Calculated properties

When Cs3K2AgSb2 (No. 166) is calculated with MVS, the electron effective mass is 0.25 m_e.
We ran WC on strontium cobalt tungstate (No. 225) and found that its calculated electronic band gap is 0.00 eV.
When Ti6NiAs2 (No. 189) is calculated with SevenNet-l3i5 (machine-learned potential), the C44 is 58.24 GPa, the Poisson's ratio (Voigt–Reuss–Hill average) is 0.359, the longitudinal acoustic velocity (polycrystalline average) is 5.363 km/s, the S-wave velocity of the polycrystalline material is 2.517 km/s and the Debye temperature from elastic constants is 335.5 K.
We ran PBEsol+SOC on Co4Fe3Pd (No. 187) and found that its DOS within ~0.2 eV of EF is 1.196 states/eV per atom, its largest on-site spin moment is 2.476 μ_B and its maximum absolute m_orb over all atomic sites is 0.081 μ_B.
When YGe (No. 194) (started as NiAs type) is calculated with optB88-vdW, the DOS within ~0.2 eV of EF is 0.913 states/eV per atom, the mean Fermi velocity ⟨vF⟩ is 3.807 10⁵ m/s and the relative energy E_rel (reference: Cmcm structure) is 281.2 meV per atom.
When MoRu6Co3 (No. 156) (+2% biaxial strain in the (10-10) plane) is calculated with DFT (PBEsol), the DOS within ~0.2 eV of EF is 1.038 states/eV per atom, the spin polarisation near the Fermi level is -8.90 %, the largest on-site spin moment is 1.516 μ_B, the strain energy per atom is 16.80 meV per atom and the half-trace of the in-plane stress tensor (compression negative) is 10.02 GPa.
When SrPtSbAs (Cm) is calculated with r²SCAN-L, the calculated electronic band gap is 0.00 eV.
We ran MACE-MPA-0 (machine-learned potential) on Nb3Cr3C2N4 (No. 156) and found that its ΔEf is -0.52 eV atom⁻¹.
When BaGa4O7 (No. 31) is calculated with PBE0, the calculated lowest direct bandgap is 5.263 eV and the median energy of optical transitions is 12.61 eV.
When Sc6C (No. 162) is calculated with HSE12s, the calculated electronic band gap is 0.00 eV.
When YCuO3 (No. 167) (+1.6% biaxial strain in the (0001) plane, other dimensions held) is calculated with SevenNet-l3i5 (machine-learned potential), the strain energy per atom is 7.137 meV per atom and the half-trace of the in-plane stress tensor (compression negative) is 6.317 GPa.
When WCo3 (P-6m2) is calculated with DFT (r2SCAN), the magnetic moment is 1.21 μB/atom.